Simulation summary

According to DFT-r2SCAN, the (11-20) surface of ZrIr3B4 (P63/m) (ending in Zr2B2 over B and, on the other side, ending in B over Ir) has a surface energy averaged over both terminations of 2.49 J/m² and a mean surface stress (fxx + fyy)/2 (tension positive) of 3.4 N/m. According to DFT-HSE06, the (010) facet of SrZrSi₂O₇ (#14) (terminated by SrZr over O, from the bulk band edges) has an E_vac − E_VBM of 6.23 eV. At the DFT-r2SCAN level, a neutral O vacancy in Bi7O5F11 (C2) (site 4c at 0.11 0.73 0.95, O-rich) shows a formation energy before relaxation of 4.25 eV and a net moment change of 0.0 μB. According to DFT-r2SCAN, the (110) facet of lanthanum tantalate (LaTaO₄) (#15) (terminated by LaO over O) has an offset of occupied surface levels above the VB edge of 0.10 eV, an unoccupied surface-state position below the conduction band edge of 0.22 eV and a half the trace of the surface stress tensor (tensile positive) of 2.0 N/m. According to r²SCAN with HSE06 band edges, Pr incorporated on the Zn sublattice (Pr_Zn) in Zn₅TeSe₄ (#119) (4e (0, 0, 0.4)) (remark: 4f levels left out) has a donor level (+/0) above Ev of 2.05 eV and a donor level (+/0) below Ec of 0.02 eV. According to DFT-HSE06, N incorporated on the O sublattice (N_O) in silver monofluorophosphate (Ag₂PO₃F) (#15) (8f site, fractional coordinates 0.18, 0.34, 0.32) has an acceptor level (0/−) above Ev of 1.37 eV and an acceptor level (0/−) below Ec of 1.31 eV. At the r²SCAN+rVV10 level, the (116) facet of In₂AlSb₃ (#119) (terminated by In₂AlSb₃ over In₂AlSb₃) shows an outward relaxation of surface In atoms relative to the slab center of -0.50 Å and an outward relaxation of surface Al atoms relative to the slab center of -0.62 Å. According to DFT-r2SCAN, a random alloy of Cr0.25Zr0.75B2 (P6/mmm) has a mean first-shell distance R for Cr–B pairs of 2.48 Å and a mean first-shell distance R for Zr–B pairs of 2.52 Å. At the DFT-r2SCAN level, Sc₅GeSe₅ (#12) shows a V/N of 22.1 Å³ per atom. At the r²SCAN with HSE06 band edges level, O incorporated on the As sublattice (O_As) in chalcopyrite BeGeAs₂ shows an unpaired-spin count for q = 0 of 1, an unpaired-spin count for q = -1 of 0.00 and an unpaired-spin count for q = -2 of 1. According to r²SCAN with HSE06 band edges, O on S's site in LaCuOS (P4/nmm) has a zero-phonon line for hole capture in charge state -2 of 1.73 eV, a lattice relaxation energy for hole capture by the -2 charge state of 0.54 eV, an average vibrational quantum for hole capture by a center of charge -2 of 33 meV, a lower bound on the Huang–Rhys factor S for hole capture in charge state -2 of 16.5, a crossing-point barrier for nonradiative multiphonon hole capture by the center in charge state -2 of 0.65 eV and a vertical emission energy for radiative hole capture by the -2 state of 1.18 eV. At the r²SCAN with HSE06 band edges level, the Y self-interstitial (Yᵢ) in yttrium fluoride (YF₃) (#165) shows a photoluminescence linewidth at room temperature for recombination of a valence-band hole with the defect in charge state +2 of 0.71 eV. At the DFT-r2SCAN level, the (100) facet of MgIr₄ZnGa₂ (#123) (terminated by MgIr₂Ga over Ir₂ZnGa) shows an electron work function of 4.67 eV. At the DFT-HSE06 level, the (011) facet of BaMnP₂O₇ (#14) (terminated by Ba over O, Mn and O, from the bulk band edges) shows an E_vac − E_VBM of 5.73 eV. Experimentally, CaF2 (Fm-3m) has a formation enthalpy of -290 kcal/mol (298 K). At the DFT-r2SCAN level, α-calcium fluoride shows a formation energy of -4.25 eV/atom. According to r²SCAN with HSE06 band edges, Ta on the Zn site (Ta_Zn) in zinc tantalate (ZnTa₂O₆) (#136) has a zero-phonon line for hole capture in charge state +2 of 3.65 eV, a lattice relaxation energy for hole capture by the +2 charge state of 1.07 eV, an average vibrational quantum for hole capture by a center of charge +2 of 71 meV, a lower bound on the Huang–Rhys factor S for hole capture in charge state +2 of 15.1, a crossing-point barrier for nonradiative multiphonon hole capture by the center in charge state +2 of 1.55 eV and a vertical emission energy for radiative hole capture by the +2 state of 2.58 eV.